Computed values

Calculations on SrBeTiPb2 in P4/nmm (+1.5% (001) biaxial strain) with GGA-PBE yield a spin polarization near the Fermi level of -3.47 % and a total energy per atom referenced to zero strain of 3.528 meV/atom.
Calculations on Mn2AlC2 in Cmmm (cell parameters taken from Mn2AlB2) with GGA-PBE (remark: doubtful) yield a spin polarization near the Fermi level of 15.49 %.
Calculations on Fe2Pd3Ag3 in P4mm (cell parameters taken from Fe2Co3Ag3) with GGA-PBEsol (remark: doubtful) yield a spin polarization near the Fermi level of -75.41 %.
With GGA-PBEsol, we obtain for Ti3Co3Ge2Si in P-62m (under biaxial strain of +1% in the (0001) plane, other dimensions fixed) a spin polarization near the Fermi level of 6.98 %, a maximum site-projected spin moment of 0.181 Bohr magnetons, a total energy per atom referenced to zero strain of 3.031 meV/atom and a mean biaxial stress (tension positive) of 3.915 GPa.
Calculations on Pb2BiVO6 in P4/mmm (P = 6 GPa) with r²SCAN (remark: not the ground state) yield a spin polarization near the Fermi level of 59.83 % and a maximum site-projected spin moment of 0.827 Bohr magnetons.
Calculations on Lu2FeCoC2 in Pmmm (-1.2% biaxial strain in the (100) plane) with GGA-PBEsol yield a spin polarization near the Fermi level of -16.68 %, a maximum site-projected spin moment of 0.973 Bohr magnetons, a total energy per atom referenced to zero strain of 4.718 meV/atom and a mean biaxial stress (tension positive) of -4.608 GPa.
Calculations on Mn3Co6Ga2Sn in P-3m1 (uniaxially strained by -3.6% along [0001]) with GGA-PBEsol (remark: doubtful: the average over energy may be far from the value at the Fermi level itself, and can even change the other way) yield a spin polarization near the Fermi level of 58.77 %.
Calculations on Mo2VReS8 in P-6m2 (+2% (0001) biaxial strain) with PBE+D3(BJ) (remark: doubtful) yield a spin polarization near the Fermi level of 4.47 %.
With GGA-PBEsol, we obtain for SrCoNO2 in P4/mmm (remark: doubtful) a spin polarization near the Fermi level of -38.54 % and a maximum site-projected spin moment of 0.385 Bohr magnetons.
With GGA-PBE, we obtain for VN in Fm-3m (on the lattice of NbN) (remark: doubtful) a spin polarization near the Fermi level of 57.60 %.
With GGA-PBE, we obtain for RuCo in R-3m (remark: not the ground state; doubtful) a spin polarization near the Fermi level of -14.24 % and a maximum site-projected spin moment of 1.099 Bohr magnetons.
With DFT-LDA, we obtain for KCuVN2 in P-4m2 (under biaxial strain of -1.5% in the (001) plane, other dimensions fixed) (remark: doubtful) a spin polarization near the Fermi level of -4.99 % and a maximum site-projected spin moment of 0.124 Bohr magnetons.